[GGA-PBE] LaZn₂InAs (No. 129): E_form = -0.44 eV/atom
[GGA-PBE] NbSi₃C₂Ge₂ (No. 38) (remark: doubtful: it includes the strain energy of another functional's geometry): E_form = 0.28 eV/atom
[MACE-MPA-0 (machine-learned potential)] SnGe9 (Imm2): E_form = 0.02 eV/atom
[GGA-PBE] PtCu (I41/amd): E_form = -0.10 eV/atom
[r²SCAN] Ta3Nb3C2P4 (P-3m1): E_form = -0.53 eV/atom
[GGA-PBEsol] BiGaPAs (No. 156): E_form = 0.02 eV/atom
[r²SCAN] BaPbZr₂O₆ (No. 25) (remark: doubtful: it includes the strain energy of another functional's geometry): E_form = -3.15 eV/atom
[GGA-PBE] Hf₅S₉Se (No. 156) (remark: doubtful: it includes the strain energy of another functional's geometry): E_form = -1.62 eV/atom
[SCAN] AgCd₂GaO₄ (No. 10) (remark: doubtful: it includes the strain energy of another functional's geometry): E_form = -1.15 eV/atom
[SCAN] HfTiSi₂ (No. 11) (remark: doubtful: it includes the strain energy of another functional's geometry): E_form = -0.77 eV/atom
[r²SCAN] LaYP₂ (No. 123) (remark: doubtful): E_form = -1.81 eV/atom
[PET-OMat-S (machine-learned potential)] rock-salt GeS (Fm-3m) (remark: doubtful: it includes the strain energy of another functional's geometry): E_form = -0.21 eV/atom [experiment: GeS (orthorhombic, Pnma): formation enthalpy -69 kJ/mol]
[GGA-PBEsol] CaMg14Zr (P-6m2): E_form = 0.03 eV/atom
[r²SCAN] Ta2O5 (Pmm2): E_form = -3.07 eV/atom [experiment: Ta2O5 (β): formation enthalpy -489 kcal/mol (powder, 298.15 K, combustion bomb calorimetry)]
[DFT-LDA] Rb₃TaO₈ (No. 121): E_form = -1.74 eV/atom
[TPSS] Pt₃NiAl₄ (No. 146): E_form = -0.92 eV/atom